{"formula": "BaVAs2O8", "sg": "C2/m", "case": "(100) surface, 12.3 Å film", "xc": "r²SCAN", "DOS within ~0.2 eV of E_F [states/eV per atom]": 0.144, "spin polarization around the Fermi energy [%]": -99.13, "maximum local spin moment [Bohr magnetons]": 0.171}
{"formula": "Heusler TaNi2Al (110) surface", "case": "slab thickness = 8.4 Å", "xc": "GGA-PBEsol", "DOS within ~0.2 eV of E_F [states/eV per atom]": 0.743}
{"formula": "LaNi2BiAs (100) surface", "sg": "P4/nmm, tetragonal", "case": "slab thickness = 4.4 Å", "xc": "r²SCAN", "remark": "doubtful: the cells may differ in a second way, such as a distortion that only some of them made, so their differences needn't come from the stated change", "DOS within ~0.2 eV of E_F [states/eV per atom]": 0.666}
{"formula": "Ni2AuCu8", "case": "(001)-cut slab, ≈11-Å-thick layer with the outermost Cu substituted by Pt, indices in the ordered crystal's lattice basis", "xc": "OFR2", "DOS within ~0.2 eV of E_F [states/eV per atom]": 0.626}
{"formula": "Sn2HgBi2 (100) surface", "sg": "P4/mbm, tetragonal", "case": "slab thickness = 12.9 Å", "xc": "HSEsol+SOC", "DOS within ~0.2 eV of E_F [states/eV per atom]": 0.319}
{"formula": "WRu5Al4 (110) surface", "sg": "P4/mmm, tetragonal", "case": "slab thickness = 8.4 Å", "xc": "r²SCAN", "DOS within ~0.2 eV of E_F [states/eV per atom]": 0.767}
{"formula": "TiSnS3Se", "sg": "Cm, monoclinic", "xc": "r2SCAN+D3(BJ)", "DOS within ~0.2 eV of E_F [states/eV per atom]": 0.157}
{"formula": "HfPd2Cu", "case": "(100)-cut slab, ~8 Å slab cut parallel to {110} of the tetragonal parent structure, with Ni occupying the outermost Cu sites", "xc": "r²SCAN", "DOS within ~0.2 eV of E_F [states/eV per atom]": 0.731}
{"formula": "PdNi5 (10-10) surface", "sg": "P-3m1, trigonal", "case": "slab thickness = 8.8 Å", "xc": "GGA-PBEsol", "DOS within ~0.2 eV of E_F [states/eV per atom]": 1.640, "spin polarization around the Fermi energy [%]": -75.94, "maximum local spin moment [Bohr magnetons]": 0.824}
{"formula": "PdAg4Zn5 (101) surface", "sg": "P4/mmm, tetragonal", "case": "slab thickness = 6.0 Å", "xc": "GGA-PBEsol", "DOS within ~0.2 eV of E_F [states/eV per atom]": 0.398}
{"formula": "Ti2WCu (110) surface", "sg": "P4/mmm, tetragonal", "case": "slab thickness = 4.5 Å", "xc": "r2SCAN+SOC", "DOS within ~0.2 eV of E_F [states/eV per atom]": 0.937}
{"formula": "UPb2 (100) surface", "sg": "Cmmm, orthorhombic", "case": "slab thickness = 9.0 Å", "xc": "LDA", "DOS within ~0.2 eV of E_F [states/eV per atom]": 1.987, "spin polarization around the Fermi energy [%]": 7.20, "maximum local spin moment [Bohr magnetons]": 0.740}
{"formula": "LaScP (100) surface", "sg": "I4/mmm, tetragonal", "case": "slab thickness = 4.2 Å", "xc": "rev-vdW-DF2", "DOS within ~0.2 eV of E_F [states/eV per atom]": 1.470}
{"formula": "MnCu2Zn6 (001) surface", "sg": "C2/m, monoclinic", "case": "slab thickness = 11.3 Å", "xc": "r2SCAN+rVV10", "remark": "not the ground state", "DOS within ~0.2 eV of E_F [states/eV per atom]": 0.388, "maximum local spin moment [Bohr magnetons]": 3.829}
{"formula": "Rh2In2Sn", "case": "(10-10)-cut slab, ≈8-Å-thick layer with the outermost In substituted by Ga, indices in the ordered crystal's lattice basis", "xc": "optB88-vdW", "DOS within ~0.2 eV of E_F [states/eV per atom]": 0.516}
{"formula": "Au4Al (010) surface", "sg": "Cmmm, orthorhombic", "case": "slab thickness = 4.9 Å", "xc": "r2SCAN+SOC", "DOS within ~0.2 eV of E_F [states/eV per atom]": 0.299}